Relaxed structures from a DFT study of Cd substituting for Al at the Σ9 (221)[1-10] symmetric tilt grain boundary in fcc Al; one Cd atom per 0.48 nm² of boundary, pulled along its normal at 0 K with the lateral lattice held, 80-site bicrystal 5.6 Å across at its narrowest with boundaries 14 Å apart

They can include metastable forms, forms that only their symmetry keeps from distorting, and reference structures, such as a clean host or a free molecule. Many lattices were held, and may come from another functional. Learned potentials proposed many of the starting structures, and made any amorphous part.

A periodic cell (78 Al and 2 Cd atoms), relaxed in PBEsol with the lattice held, which leaves a tensile stress of 4.8 GPa along z:
80
Lattice="5.6798 0 0 2.8399 8.5197 0 0 0 29.2708" pbc="T T T"
Al 4.277 4.95 0.671
Al 7.07 4.947 0.672
Cd 2.83 7.372 1.089
Al 5.672 7.392 1.318
Al 1.421 1.437 1.857
Al 4.251 1.434 1.859
Al 2.836 3.718 2.786
Al 5.676 3.707 2.793
Al 4.257 6.095 3.5
Al 7.093 6.093 3.499
Al 5.675 8.513 4.035
Al 8.513 8.509 4.08
Al 1.417 2.332 4.86
Al 4.251 2.332 4.865
Al 2.833 4.705 5.6
Al 5.674 4.709 5.593
Al 4.255 7.103 6.239
Al 7.09 7.103 6.236
Al 2.832 0.942 6.935
Al 5.675 0.944 6.936
Al 1.41 3.314 7.689
Al 4.253 3.315 7.69
Al 2.834 5.672 8.395
Al 5.668 5.672 8.39
Al 4.25 8.068 9.031
Al 7.091 8.071 9.025
Al 2.834 1.927 9.759
Al 5.668 1.927 9.765
Al 4.25 4.262 10.598
Al 7.09 4.266 10.551
Al 2.831 6.685 11.127
Al 5.667 6.683 11.126
Al 4.249 0.542 11.836
Al 1.41 0.553 11.83
Al 2.835 2.822 12.776
Al 5.664 2.817 12.783
Al 4.249 5.391 13.311
Cd 7.09 5.41 13.532
Al 2.852 7.838 13.953
Al 5.648 7.835 13.955
Al 4.249 3.39 15.286
Al 1.409 3.299 15.356
Al 2.841 1.04 16.073
Al 5.657 1.04 16.074
Al 4.249 7.078 16.488
Al 7.089 7.087 16.534
Al 2.831 4.78 17.364
Al 5.667 4.781 17.363
Al 1.41 2.412 18.169
Al 4.25 2.417 18.157
Al 5.667 8.506 18.746
Al 8.512 8.507 18.748
Al 4.25 6.162 19.477
Al 7.091 6.163 19.483
Al 2.831 3.815 20.23
Al 5.672 3.815 20.226
Al 1.413 1.416 20.894
Al 4.252 1.415 20.885
Al 2.833 7.571 21.582
Al 5.673 7.57 21.582
Al 4.254 5.22 22.318
Al 7.094 5.219 22.317
Al 2.835 2.853 23.013
Al 5.674 2.853 23.005
Al 1.415 0.455 23.673
Al 4.257 0.455 23.669
Al 2.836 6.627 24.418
Al 5.677 6.629 24.423
Al 7.096 4.282 25.149
Al 4.26 4.283 25.151
Al 2.838 1.852 25.741
Al 5.678 1.858 25.729
Al 4.26 8.01 26.54
Al 7.096 8.011 26.539
Al 2.837 5.703 27.368
Al 5.677 5.71 27.404
Al 1.43 3.229 27.82
Al 4.245 3.229 27.823
Al 5.678 0.974 28.549
Al 2.838 0.882 28.618

A periodic cell (78 Al and 2 Cd atoms), relaxed in PBEsol with the lattice held, which leaves a tensile stress of 6.4 GPa along z:
80
Lattice="5.6798 0 0 2.8399 8.5197 0 0 0 30.0992" pbc="T T T"
Al 4.272 4.847 0.679
Al 7.07 4.843 0.681
Cd 2.831 7.296 1.112
Al 5.672 7.316 1.393
Al 1.416 1.378 1.894
Al 4.248 1.373 1.897
Al 2.833 3.669 2.872
Al 5.671 3.662 2.879
Al 4.251 6.047 3.617
Al 7.093 6.045 3.618
Al 5.672 8.483 4.129
Al 2.831 8.476 4.187
Al 1.414 2.303 4.996
Al 4.248 2.304 5.003
Al 2.829 4.679 5.775
Al 5.672 4.683 5.76
Al 4.254 7.087 6.405
Al 7.088 7.087 6.403
Al 2.829 0.935 7.124
Al 5.672 0.934 7.12
Al 1.407 3.308 7.916
Al 4.251 3.308 7.913
Al 2.832 5.676 8.633
Al 5.665 5.675 8.631
Al 4.249 8.081 9.274
Al 7.09 8.085 9.26
Al 2.833 1.939 10.036
Al 5.666 1.94 10.044
Al 7.09 4.287 10.847
Al 4.249 4.279 10.91
Al 2.828 6.72 11.415
Al 5.669 6.716 11.415
Al 1.411 0.58 12.162
Al 4.248 0.572 12.168
Al 2.837 2.867 13.147
Al 5.667 2.862 13.147
Al 4.251 5.45 13.643
Cd 7.093 5.469 13.903
Al 2.851 7.921 14.363
Al 5.649 7.916 14.366
Al 4.253 3.44 15.7
Al 1.413 3.346 15.787
Al 2.846 1.083 16.568
Al 5.662 1.083 16.569
Al 4.254 7.122 16.953
Al 7.093 7.128 17.011
Al 2.837 4.808 17.843
Al 5.668 4.808 17.846
Al 1.414 2.452 18.7
Al 4.253 2.455 18.692
Al 2.831 0.008 19.272
Al 5.676 0.01 19.274
Al 4.252 6.171 20.016
Al 7.093 6.172 20.02
Al 2.833 3.829 20.825
Al 5.675 3.829 20.82
Al 1.417 1.422 21.478
Al 4.255 1.419 21.469
Al 2.836 7.565 22.173
Al 5.675 7.564 22.169
Al 4.257 5.222 22.966
Al 7.097 5.221 22.964
Al 2.838 2.846 23.667
Al 5.676 2.844 23.659
Al 1.418 0.436 24.315
Al 4.259 0.436 24.31
Al 2.839 6.614 25.116
Al 5.68 6.615 25.121
Al 4.263 4.258 25.865
Al 7.098 4.256 25.861
Al 2.841 1.81 26.443
Al 5.68 1.813 26.435
Al 4.264 7.977 27.292
Al 7.096 7.977 27.294
Al 2.839 5.658 28.131
Al 5.678 5.663 28.189
Al 1.432 3.182 28.562
Al 4.247 3.182 28.565
Al 2.84 0.822 29.439
Al 5.68 0.921 29.352

A periodic cell (78 Al and 2 Cd atoms), relaxed in PBEsol with the lattice held, which leaves a tensile stress of 6.8 GPa along z:
80
Lattice="5.6798 0 0 2.8399 8.5197 0 0 0 30.9276" pbc="T T T"
Al 4.28 4.738 0.428
Al 7.082 4.737 0.429
Cd 2.841 7.076 1.375
Al 5.681 7.067 1.64
Al 1.427 1.157 2.08
Al 4.255 1.153 2.085
Al 2.841 3.603 2.672
Al 5.68 3.611 2.677
Al 4.258 5.808 3.911
Al 7.102 5.805 3.91
Al 5.681 8.33 4.317
Al 2.842 8.338 4.357
Al 1.422 2.32 4.905
Al 4.258 2.319 4.912
Al 2.838 4.534 6.135
Al 5.678 4.541 6.116
Al 4.261 7.047 6.604
Al 7.098 7.046 6.594
Al 2.838 1.013 7.113
Al 5.68 1.013 7.115
Al 1.415 3.243 8.334
Al 4.257 3.244 8.337
Al 5.674 5.728 8.847
Al 2.837 5.728 8.856
Al 4.257 8.233 9.334
Al 7.098 8.239 9.316
Al 2.836 1.937 10.532
Al 5.672 1.936 10.539
Al 4.254 4.442 11.133
Al 7.093 4.435 11.094
Al 2.832 6.963 11.539
Al 5.675 6.96 11.539
Al 1.413 0.639 12.761
Al 4.252 0.649 12.765
Al 2.838 3.095 13.363
Al 5.666 3.093 13.368
Al 4.252 5.705 13.814
Cd 7.093 5.701 14.071
Al 2.85 8.045 15.013
Al 5.652 8.041 15.014
Al 4.252 3.53 15.894
Al 1.411 3.429 15.95
Al 2.843 1.354 17.2
Al 5.661 1.353 17.203
Al 7.092 7.349 17.55
Al 4.253 7.352 17.536
Al 2.834 4.89 18.033
Al 5.672 4.889 18.033
Al 1.413 2.717 19.37
Al 4.252 2.721 19.371
Al 2.832 0.15 19.83
Al 5.674 0.15 19.832
Al 4.253 6.146 20.325
Al 7.092 6.146 20.331
Al 2.834 3.977 21.609
Al 5.675 3.976 21.607
Al 1.413 1.463 22.062
Al 4.253 1.461 22.06
Al 2.833 7.478 22.557
Al 5.673 7.478 22.556
Al 4.255 5.297 23.815
Al 7.095 5.298 23.816
Al 2.837 2.795 24.312
Al 5.676 2.792 24.31
Al 1.415 0.28 24.766
Al 4.255 0.28 24.763
Al 2.837 6.63 26.039
Al 5.676 6.63 26.047
Al 1.415 4.105 26.539
Al 4.256 4.106 26.539
Al 2.838 1.536 27.001
Al 5.677 1.539 27.003
Al 4.258 7.888 28.339
Al 7.095 7.886 28.34
Al 2.837 5.428 28.82
Al 5.677 5.424 28.833
Al 1.429 2.905 29.17
Al 4.247 2.905 29.171
Al 5.678 0.829 30.422
Al 2.837 0.728 30.479

A periodic cell (78 Al and 2 Cd atoms), relaxed in PBEsol with the lattice held, which leaves a tensile stress of 7.5 GPa along z:
80
Lattice="5.6798 0 0 2.8399 8.5197 0 0 0 31.7561" pbc="T T T"
Al 4.274 4.61 0.301
Al 7.082 4.61 0.304
Cd 2.839 6.865 1.498
Al 5.68 6.75 1.878
Al 1.429 0.914 2.131
Al 4.244 0.91 2.137
Al 2.837 3.44 2.551
Al 5.676 3.458 2.552
Al 4.25 5.51 4.164
Al 7.101 5.506 4.16
Al 5.676 8.168 4.443
Al 2.839 8.18 4.455
Al 1.416 2.296 4.849
Al 4.254 2.29 4.855
Al 2.834 4.358 6.479
Al 5.674 4.37 6.451
Al 4.256 6.993 6.775
Al 7.096 6.99 6.76
Al 2.835 1.087 7.12
Al 5.677 1.091 7.12
Al 1.413 3.157 8.737
Al 4.256 3.161 8.738
Al 2.833 5.777 9.099
Al 5.673 5.774 9.083
Al 4.256 8.398 9.407
Al 7.096 8.41 9.379
Al 2.836 1.96 11.003
Al 5.674 1.953 11.007
Al 4.254 4.6 11.416
Al 7.091 4.59 11.403
Al 2.83 7.261 11.698
Al 5.681 7.257 11.694
Al 1.415 0.79 13.304
Al 4.254 0.808 13.304
Al 2.845 3.339 13.721
Al 5.661 3.333 13.727
Al 4.249 6.016 13.983
Cd 7.09 5.904 14.36
Al 2.847 8.162 15.553
Al 5.656 8.159 15.556
Al 1.415 3.505 16.308
Al 4.255 3.577 16.279
Al 2.842 1.529 17.79
Al 5.669 1.529 17.792
Al 4.255 7.485 18.063
Al 7.095 7.481 18.074
Al 2.838 4.954 18.433
Al 5.678 4.953 18.432
Al 1.418 2.877 20.005
Al 4.258 2.878 20.003
Al 2.836 0.23 20.386
Al 5.677 0.231 20.388
Al 4.257 6.139 20.777
Al 7.097 6.138 20.783
Al 2.838 4.067 22.304
Al 5.678 4.067 22.302
Al 4.255 1.487 22.649
Al 1.415 1.488 22.654
Al 2.835 7.426 23.054
Al 5.675 7.424 23.053
Al 4.256 5.348 24.559
Al 7.096 5.349 24.558
Al 2.837 2.766 24.963
Al 5.677 2.766 24.959
Al 1.413 0.187 25.311
Al 4.253 0.187 25.309
Al 2.833 6.635 26.83
Al 5.673 6.635 26.834
Al 1.415 4.023 27.225
Al 4.257 4.023 27.227
Al 2.833 1.374 27.609
Al 5.673 1.377 27.607
Al 4.253 7.82 29.181
Al 7.093 7.818 29.18
Al 2.836 5.292 29.538
Al 5.675 5.288 29.55
Al 1.422 2.724 29.82
Al 4.249 2.723 29.822
Al 2.836 0.679 31.334
Al 5.676 0.746 31.305

A periodic cell (78 Al and 2 Cd atoms), relaxed in PBEsol with the lattice held, which leaves a tensile stress of 8.5 GPa along z:
80
Lattice="5.6798 0 0 2.8399 8.5197 0 0 0 32.5845" pbc="T T T"
Al 4.272 4.435 0.28
Al 7.084 4.437 0.285
Cd 2.841 6.71 1.52
Al 5.683 6.499 2.056
Al 1.431 0.747 2.155
Al 4.241 0.743 2.164
Al 2.836 3.309 2.592
Al 5.675 3.325 2.591
Al 4.247 5.35 4.359
Al 7.108 5.351 4.354
Al 2.833 8.082 4.565
Al 5.67 8.071 4.556
Al 1.414 2.232 4.927
Al 4.253 2.219 4.931
Al 2.835 4.267 6.717
Al 5.677 4.285 6.676
Al 7.092 6.953 6.936
Al 4.252 6.958 6.957
Al 2.829 1.1 7.248
Al 5.674 1.114 7.249
Al 1.411 3.136 9.018
Al 4.255 3.149 9.018
Al 2.831 5.817 9.33
Al 5.671 5.811 9.311
Al 4.247 8.484 9.591
Al 7.089 8.502 9.55
Al 2.833 2.029 11.336
Al 5.672 2.017 11.338
Al 4.254 4.697 11.71
Al 7.09 4.687 11.702
Al 2.817 7.418 11.915
Al 5.678 7.419 11.909
Al 1.411 0.924 13.676
Al 4.25 0.941 13.675
Al 2.844 3.505 14.103
Al 5.654 3.502 14.112
Al 4.244 6.267 14.211
Cd 7.085 6.061 14.739
Al 2.842 8.332 15.982
Al 5.654 8.333 15.987
Al 1.406 3.548 16.734
Al 4.247 3.545 16.724
Al 5.667 1.614 18.35
Al 2.83 1.616 18.352
Al 4.249 7.556 18.534
Al 7.088 7.55 18.555
Al 2.831 4.984 18.907
Al 5.668 4.982 18.906
Al 1.413 2.947 20.598
Al 4.254 2.943 20.594
Al 2.833 0.263 20.936
Al 5.674 0.264 20.941
Al 7.095 6.149 21.287
Al 4.254 6.151 21.285
Al 2.833 4.112 22.93
Al 5.673 4.114 22.928
Al 4.252 1.501 23.243
Al 1.412 1.503 23.251
Al 2.833 7.402 23.615
Al 5.673 7.4 23.611
Al 4.251 5.376 25.24
Al 7.091 5.375 25.236
Al 2.834 2.756 25.608
Al 5.673 2.755 25.601
Al 1.412 0.142 25.923
Al 4.252 0.145 25.921
Al 2.829 6.627 27.566
Al 5.669 6.626 27.566
Al 1.411 3.993 27.91
Al 4.252 3.994 27.915
Al 2.832 1.313 28.256
Al 5.672 1.31 28.253
Al 4.255 7.794 29.947
Al 7.092 7.792 29.945
Al 2.835 5.226 30.298
Al 5.674 5.221 30.318
Al 1.418 2.643 30.5
Al 4.255 2.641 30.498
Al 2.838 0.716 32.128
Al 5.679 0.71 32.118

A periodic cell (78 Al and 2 Cd atoms), relaxed in PBEsol with the lattice held, which leaves a tensile stress of 7.0 GPa along z:
80
Lattice="5.6798 0 0 2.8399 8.5197 0 0 0 33.4129" pbc="T T T"
Al 4.264 5.42 0.041
Al 7.07 5.42 0.046
Al 2.828 2.985 0.717
Al 5.668 2.976 0.72
Cd 2.832 7.201 1.942
Al 5.671 7.162 2.244
Al 1.417 1.286 2.706
Al 4.241 1.284 2.707
Al 2.83 3.738 3.53
Al 5.668 3.759 3.504
Al 4.243 6.007 4.482
Al 7.094 6.006 4.482
Al 2.829 8.447 5.013
Al 5.669 8.446 5
Al 1.407 2.324 5.634
Al 4.25 2.323 5.638
Al 2.829 4.623 6.645
Al 5.667 4.632 6.624
Al 4.249 7.07 7.244
Al 7.086 7.07 7.232
Al 2.827 0.981 7.858
Al 5.668 0.981 7.863
Al 1.406 3.273 8.815
Al 4.247 3.272 8.82
Al 2.828 5.703 9.446
Al 5.666 5.703 9.434
Al 7.087 8.15 10.033
Al 4.248 8.141 10.054
Al 2.826 1.931 11.039
Al 5.669 1.93 11.043
Al 4.246 4.327 11.68
Al 7.086 4.326 11.666
Al 2.822 6.767 12.196
Al 5.672 6.766 12.196
Al 4.246 0.515 13.148
Al 1.408 0.494 13.172
Al 2.836 2.969 13.972
Al 5.66 2.966 13.973
Al 4.245 5.61 14.435
Cd 7.085 5.578 14.733
Al 1.413 1.277 15.959
Al 4.253 1.268 15.961
Al 2.852 7.351 16.632
Al 5.658 7.353 16.639
Al 2.837 1.095 18.657
Al 5.677 1.096 18.652
Al 4.256 7.137 19.246
Al 7.096 7.144 19.248
Al 2.836 4.989 20.539
Al 5.676 4.988 20.538
Al 1.418 2.495 20.866
Al 4.257 2.496 20.877
Al 2.836 0.033 21.544
Al 5.677 0.033 21.54
Al 4.255 6.294 22.649
Al 7.095 6.293 22.649
Al 2.834 3.773 23.196
Al 5.675 3.773 23.196
Al 1.416 1.41 23.865
Al 4.256 1.41 23.863
Al 2.835 7.627 24.759
Al 5.675 7.627 24.761
Al 4.255 5.137 25.331
Al 7.095 5.137 25.333
Al 2.834 2.835 26.229
Al 5.673 2.834 26.228
Al 1.414 0.472 26.894
Al 4.255 0.472 26.895
Al 2.835 6.472 27.445
Al 5.674 6.471 27.444
Al 4.254 4.212 28.548
Al 1.413 4.212 28.552
Al 2.832 1.751 29.214
Al 5.672 1.752 29.226
Al 4.253 7.779 29.553
Al 7.093 7.778 29.553
Al 2.831 5.624 30.843
Al 5.672 5.631 30.848
Al 1.41 3.152 31.439
Al 4.25 3.154 31.435

A periodic cell (78 Al and 2 Cd atoms), relaxed in PBEsol with the lattice held, which leaves a tensile stress of 8.9 GPa along z:
80
Lattice="5.6798 0 0 2.8399 8.5197 0 0 0 32.9987" pbc="T T T"
Al 4.266 4.352 0.277
Al 7.082 4.356 0.285
Cd 2.836 6.647 1.552
Al 5.678 6.414 2.127
Al 1.428 0.694 2.167
Al 4.24 0.694 2.178
Al 2.831 3.266 2.636
Al 5.67 3.279 2.631
Al 4.241 5.31 4.447
Al 7.104 5.313 4.442
Al 5.668 8.044 4.612
Al 2.831 8.06 4.633
Al 1.41 2.213 4.992
Al 4.249 2.2 4.996
Al 2.832 4.252 6.823
Al 5.675 4.268 6.776
Al 4.248 6.948 7.047
Al 7.088 6.943 7.026
Al 2.827 1.098 7.331
Al 5.672 1.116 7.333
Al 1.41 3.141 9.139
Al 4.255 3.157 9.139
Al 2.832 5.832 9.446
Al 5.671 5.827 9.423
Al 4.248 0.004 9.648
Al 4.247 8.507 9.695
Al 5.671 2.039 11.476
Al 2.832 2.057 11.476
Al 7.09 4.715 11.838
Al 4.254 4.731 11.858
Al 2.817 7.462 12.03
Al 5.68 7.462 12.025
Al 1.41 0.972 13.838
Al 4.248 0.986 13.833
Al 2.839 3.559 14.287
Al 5.651 3.559 14.298
Al 4.242 6.359 14.346
Cd 7.084 6.119 14.94
Al 2.839 8.418 16.184
Al 5.654 8.419 16.192
Al 1.403 3.549 16.949
Al 4.244 3.513 16.938
Al 2.826 1.64 18.625
Al 5.667 1.638 18.621
Al 4.247 7.578 18.769
Al 7.086 7.571 18.795
Al 2.831 4.989 19.147
Al 5.666 4.987 19.146
Al 1.413 2.966 20.886
Al 4.253 2.963 20.881
Al 2.834 0.269 21.209
Al 5.675 0.272 21.215
Al 4.254 6.154 21.544
Al 7.094 6.152 21.542
Al 2.831 4.125 23.232
Al 5.671 4.128 23.232
Al 1.414 1.505 23.546
Al 4.253 1.502 23.537
Al 2.835 7.392 23.899
Al 5.675 7.392 23.897
Al 4.251 5.381 25.567
Al 7.091 5.381 25.565
Al 5.671 2.749 25.918
Al 2.831 2.751 25.928
Al 1.414 0.123 26.233
Al 4.254 0.128 26.232
Al 2.831 6.624 27.923
Al 5.671 6.619 27.921
Al 1.41 3.982 28.248
Al 4.252 3.985 28.255
Al 2.832 1.291 28.583
Al 5.672 1.287 28.578
Al 4.257 7.788 30.321
Al 7.092 7.785 30.319
Al 2.834 5.203 30.67
Al 5.674 5.197 30.697
Al 1.416 2.616 30.842
Al 4.256 2.616 30.839
Al 2.837 0.744 32.526
Al 5.678 0.708 32.516

A periodic cell (78 Al and 2 Cd atoms), relaxed in PBEsol with the lattice held, which leaves a tensile stress of 9.1 GPa along z:
80
Lattice="5.6798 0 0 2.8399 8.5197 0 0 0 33.2058" pbc="T T T"
Al 4.264 4.294 0.271
Al 7.081 4.299 0.278
Cd 2.836 6.606 1.555
Al 1.425 0.663 2.18
Al 4.24 0.663 2.187
Al 5.678 6.364 2.159
Al 5.668 3.255 2.65
Al 2.83 3.243 2.659
Al 4.238 5.292 4.489
Al 7.103 5.298 4.487
Al 5.666 8.029 4.637
Al 2.829 8.054 4.67
Al 1.409 2.211 5.026
Al 4.248 2.191 5.026
Al 5.673 4.261 6.824
Al 2.832 4.248 6.874
Al 4.248 6.946 7.088
Al 7.086 6.941 7.069
Al 2.825 1.1 7.369
Al 5.671 1.12 7.37
Al 1.408 3.156 9.198
Al 4.254 3.175 9.199
Al 5.669 5.849 9.478
Al 2.83 5.855 9.499
Al 1.405 0.015 9.744
Al 4.247 0.028 9.695
Al 2.832 2.081 11.542
Al 5.67 2.067 11.544
Al 7.091 4.74 11.897
Al 4.254 4.766 11.93
Al 2.814 7.499 12.083
Al 5.679 7.503 12.079
Al 1.411 1.022 13.92
Al 4.25 1.035 13.913
Al 2.839 3.611 14.383
Al 5.654 3.613 14.393
Al 4.245 6.43 14.409
Cd 7.087 6.192 14.999
Al 2.843 8.49 16.288
Al 5.66 8.499 16.299
Al 4.242 3.481 17.043
Al 1.402 3.542 17.056
Al 2.825 1.659 18.779
Al 5.667 1.657 18.773
Al 4.249 7.597 18.894
Al 7.088 7.589 18.924
Al 2.829 4.995 19.266
Al 5.665 4.993 19.265
Al 1.411 2.987 21.038
Al 4.25 2.976 21.033
Al 2.832 0.273 21.355
Al 5.674 0.276 21.364
Al 4.253 6.155 21.677
Al 7.093 6.154 21.674
Al 2.831 4.137 23.391
Al 5.671 4.14 23.39
Al 1.412 1.508 23.698
Al 4.251 1.508 23.689
Al 2.833 7.39 24.047
Al 5.674 7.389 24.044
Al 4.251 5.389 25.734
Al 7.091 5.385 25.731
Al 5.673 2.748 26.08
Al 2.833 2.751 26.09
Al 1.415 0.116 26.388
Al 4.255 0.121 26.388
Al 2.832 6.625 28.104
Al 5.673 6.621 28.101
Al 1.409 3.981 28.417
Al 4.25 3.985 28.422
Al 2.836 1.28 28.746
Al 5.676 1.275 28.74
Al 4.262 7.786 30.513
Al 7.097 7.785 30.511
Al 2.836 5.191 30.853
Al 5.675 5.184 30.882
Al 1.418 2.602 31.007
Al 4.26 2.602 31.002
Al 5.681 0.716 32.721
Al 2.841 0.776 32.735

A periodic cell (78 Al and 2 Cd atoms), relaxed in RPBE with the lattice held, which leaves a compressive stress of 0.4 GPa along z:
80
Lattice="5.7459 0 0 2.8729 8.6188 0 0 0 27.9353" pbc="T T T"
Al 4.339 5.093 0.648
Al 7.147 5.092 0.648
Cd 2.869 7.51 0.962
Al 5.743 7.518 1.19
Al 1.442 1.501 1.799
Al 4.3 1.5 1.8
Al 2.871 3.792 2.637
Al 5.742 3.772 2.651
Al 4.311 6.193 3.32
Al 7.175 6.193 3.318
Al 2.869 0.002 3.857
Al 5.742 0.005 3.885
Al 1.436 2.362 4.638
Al 4.302 2.362 4.64
Al 2.87 4.769 5.328
Al 5.743 4.771 5.326
Al 4.307 7.188 5.96
Al 7.176 7.189 5.958
Al 2.869 0.95 6.628
Al 5.745 0.951 6.63
Al 1.432 3.352 7.339
Al 4.307 3.353 7.34
Al 2.872 5.734 8.009
Al 5.741 5.735 8.008
Al 4.305 8.151 8.642
Al 7.179 8.154 8.64
Al 2.873 1.941 9.328
Al 5.739 1.941 9.33
Al 1.433 4.298 10.083
Al 4.305 4.301 10.11
Al 2.872 6.729 10.649
Al 5.737 6.729 10.648
Al 1.433 0.532 11.317
Al 4.304 0.511 11.33
Al 2.877 2.805 12.168
Al 5.734 2.803 12.169
Al 4.304 5.405 12.777
Cd 7.177 5.413 13.008
Al 2.9 7.831 13.319
Al 5.708 7.83 13.32
Al 1.434 3.207 14.636
Al 4.306 3.33 14.579
Al 2.889 0.991 15.306
Al 5.723 0.992 15.305
Al 4.305 7.115 15.758
Al 7.177 7.138 15.793
Al 2.865 4.794 16.523
Al 5.748 4.793 16.521
Al 1.433 2.393 17.327
Al 4.307 2.408 17.31
Al 2.873 8.578 17.905
Al 5.74 8.577 17.905
Al 4.307 6.215 18.569
Al 7.18 6.217 18.577
Al 2.87 3.844 19.274
Al 5.743 3.844 19.272
Al 4.306 1.418 19.943
Al 1.434 1.417 19.953
Al 2.87 7.65 20.612
Al 5.742 7.649 20.614
Al 4.307 5.274 21.29
Al 7.179 5.272 21.29
Al 2.869 2.885 21.96
Al 5.741 2.887 21.95
Al 1.434 0.458 22.632
Al 4.307 0.46 22.629
Al 2.869 6.705 23.326
Al 5.743 6.707 23.334
Al 4.31 4.345 23.999
Al 7.177 4.344 23.998
Al 2.87 1.895 24.593
Al 5.743 1.911 24.576
Al 4.302 8.129 25.382
Al 7.185 8.128 25.381
Al 2.872 5.784 26.111
Al 5.744 5.807 26.146
Al 1.454 3.311 26.599
Al 4.288 3.313 26.599
Al 2.871 0.973 27.324
Al 5.742 1.096 27.267

A periodic cell (78 Al and 2 Cd atoms), relaxed in RPBE with the lattice held, which leaves a tensile stress of 2.3 GPa along z:
80
Lattice="5.7459 0 0 2.8729 8.6188 0 0 0 28.7734" pbc="T T T"
Al 4.332 5.027 0.674
Al 7.142 5.027 0.676
Cd 2.868 7.474 0.978
Al 5.74 7.486 1.284
Al 1.436 1.471 1.858
Al 4.298 1.466 1.862
Al 2.867 3.771 2.744
Al 5.738 3.756 2.757
Al 4.303 6.176 3.439
Al 7.176 6.174 3.436
Al 5.739 8.608 3.983
Al 8.612 8.608 4.014
Al 1.432 2.356 4.79
Al 4.299 2.356 4.793
Al 2.865 4.76 5.505
Al 5.739 4.767 5.497
Al 4.304 7.183 6.143
Al 7.172 7.184 6.137
Al 2.864 0.946 6.827
Al 5.741 0.947 6.827
Al 1.426 3.352 7.559
Al 4.303 3.354 7.559
Al 2.868 5.735 8.249
Al 5.736 5.736 8.243
Al 4.3 8.153 8.89
Al 7.174 8.159 8.882
Al 2.868 1.944 9.593
Al 5.734 1.944 9.596
Al 4.301 4.311 10.403
Al 7.174 4.311 10.373
Al 5.736 6.743 10.947
Al 2.864 6.746 10.95
Al 1.428 0.544 11.63
Al 4.3 0.53 11.644
Al 2.87 2.835 12.526
Al 5.732 2.83 12.528
Al 4.298 5.433 13.101
Cd 7.171 5.448 13.406
Al 2.896 7.893 13.712
Al 5.705 7.894 13.713
Al 4.305 3.364 15.005
Al 1.433 3.226 15.084
Al 2.889 0.999 15.804
Al 5.721 1 15.805
Al 4.305 7.123 16.223
Al 7.178 7.14 16.276
Al 2.868 4.797 17.04
Al 5.744 4.797 17.038
Al 4.306 2.416 17.847
Al 1.433 2.406 17.862
Al 2.873 8.581 18.452
Al 5.739 8.58 18.45
Al 4.306 6.213 19.138
Al 7.18 6.215 19.146
Al 2.869 3.846 19.873
Al 5.744 3.846 19.869
Al 4.307 1.419 20.541
Al 1.436 1.419 20.551
Al 2.871 7.648 21.227
Al 5.744 7.648 21.228
Al 4.309 5.275 21.932
Al 7.181 5.274 21.933
Al 2.872 2.884 22.619
Al 5.744 2.884 22.609
Al 1.435 0.458 23.29
Al 4.31 0.458 23.286
Al 2.872 6.708 24.014
Al 5.746 6.71 24.022
Al 4.314 4.343 24.71
Al 7.179 4.341 24.708
Al 2.874 1.887 25.313
Al 5.747 1.898 25.298
Al 4.309 8.124 26.121
Al 7.184 8.124 26.119
Al 2.873 5.782 26.886
Al 5.746 5.798 26.936
Al 1.459 3.304 27.355
Al 4.29 3.304 27.355
Al 5.746 1.078 28.074
Al 2.873 0.939 28.156

A periodic cell (78 Al and 2 Cd atoms), relaxed in RPBE with the lattice held, which leaves a tensile stress of 4.1 GPa along z:
80
Lattice="5.7459 0 0 2.8729 8.6188 0 0 0 29.6114" pbc="T T T"
Al 7.149 4.948 0.69
Al 4.338 4.951 0.688
Cd 2.87 7.425 0.971
Al 5.744 7.443 1.363
Al 1.438 1.428 1.909
Al 4.304 1.424 1.909
Al 2.872 3.741 2.832
Al 5.743 3.732 2.848
Al 7.185 6.149 3.548
Al 4.305 6.152 3.551
Al 2.869 8.591 4.134
Al 5.743 8.596 4.089
Al 1.437 2.346 4.931
Al 4.302 2.346 4.937
Al 2.868 4.749 5.675
Al 5.744 4.758 5.659
Al 4.309 7.179 6.318
Al 7.174 7.178 6.312
Al 2.866 0.946 7.023
Al 5.744 0.946 7.019
Al 1.428 3.352 7.781
Al 4.307 3.352 7.778
Al 2.87 5.738 8.489
Al 5.737 5.738 8.484
Al 4.301 8.159 9.141
Al 7.177 8.168 9.126
Al 2.869 1.953 9.863
Al 5.735 1.953 9.87
Al 4.301 4.323 10.71
Al 7.176 4.326 10.669
Al 2.86 6.77 11.252
Al 5.741 6.766 11.251
Al 1.428 0.566 11.953
Al 4.3 0.557 11.967
Al 2.869 2.874 12.891
Al 5.735 2.87 12.89
Al 4.302 5.476 13.436
Cd 7.177 5.492 13.829
Al 2.894 7.972 14.112
Al 5.706 7.966 14.112
Al 4.306 3.389 15.427
Al 1.432 3.237 15.533
Al 2.892 1.008 16.307
Al 5.721 1.009 16.312
Al 4.305 7.14 16.706
Al 7.178 7.149 16.781
Al 2.872 4.798 17.542
Al 5.738 4.799 17.541
Al 1.433 2.421 18.398
Al 4.305 2.426 18.388
Al 2.873 8.586 19.003
Al 5.736 8.585 18.999
Al 4.305 6.207 19.698
Al 7.179 6.208 19.706
Al 2.869 3.847 20.47
Al 5.745 3.846 20.466
Al 1.437 1.422 21.149
Al 4.308 1.42 21.138
Al 2.872 7.645 21.836
Al 5.745 7.643 21.836
Al 4.309 5.277 22.576
Al 7.182 5.276 22.576
Al 2.873 2.882 23.274
Al 5.744 2.88 23.264
Al 1.436 0.455 23.947
Al 4.312 0.454 23.942
Al 2.875 6.712 24.706
Al 5.749 6.714 24.715
Al 4.318 4.335 25.413
Al 7.181 4.333 25.41
Al 2.876 1.874 26.026
Al 5.748 1.88 26.015
Al 4.315 8.121 26.871
Al 7.181 8.122 26.871
Al 2.875 5.771 27.634
Al 5.747 5.78 27.706
Al 1.46 3.292 28.101
Al 4.29 3.294 28.103
Al 5.748 1.064 28.881
Al 2.875 0.912 28.984
